Calculated properties

## AsNb in P-6m2, As_Nb + Nb_As antisite pair, charge: 0
r²SCAN results
formation energy of a close antisite pair: 6.13 eV